First-principles data

Calculations on C14 Fe$_2$Sc (-1% biaxial strain in the (10-10) plane) with GGA-PBEsol yield an electronic density of states near the Fermi level (within about 0.4 eV) of 0.961 states/eV per atom, a degree of spin polarisation around E$_F$ of 2.41 %, a largest single-site spin moment (m$_{max}$) of 1.434 μB, a strain energy per atom of 2.479 meV per atom and an average in-plane stress (σ$_{xx}$ + σ$_{yy}$)/2 (tensile > 0) of -2.657 GPa.
Calculations on monoclinic PbSi$_2$Ge$_3$ (#8) (+2.25% biaxial strain in the (100) plane, other dimensions held) with GGA-PBEsol yield an electronic density of states near the Fermi level (within about 0.4 eV) of 0.136 states/eV per atom, a strain energy per atom of 10.35 meV per atom and an average in-plane stress (σ$_{xx}$ + σ$_{yy}$)/2 (tensile > 0) of 2.883 GPa.
Calculations on hexagonal RuTaCN (#174) with SCAN yield an electronic density of states near the Fermi level (within about 0.4 eV) of 0.533 states/eV per atom.
With PBE+D3(BJ), we obtain for hexagonal ReMo$_3$S$_4$Se$_4$ (#187) (+2% biaxial strain in the (0001) plane) an electronic density of states near the Fermi level (within about 0.4 eV) of 0.240 states/eV per atom, a degree of spin polarisation around E$_F$ of 6.75 %, a strain energy per atom of 8.605 meV per atom and an average in-plane stress (σ$_{xx}$ + σ$_{yy}$)/2 (tensile > 0) of 3.849 GPa.
With DFT-LDA, we obtain for orthorhombic VW$_3$S$_8$ (#44) an electronic density of states near the Fermi level (within about 0.4 eV) of 0.231 states/eV per atom.
Calculations on rhombohedral Co$_4$RuSi$_{10}$ (#166) (-1.5% uniaxial strain along [0001]) with LAK yield an electronic density of states near the Fermi level (within about 0.4 eV) of 0.353 states/eV per atom.
With GGA-PBE, we obtain for monoclinic Ti$_2$HfN$_3$ (#12) an electronic density of states near the Fermi level (within about 0.4 eV) of 0.398 states/eV per atom.
Calculations on cubic tin ditelluride (#227) (+1.5% biaxial strain in the (001) plane) with r²SCAN yield an electronic density of states near the Fermi level (within about 0.4 eV) of 0.545 states/eV per atom.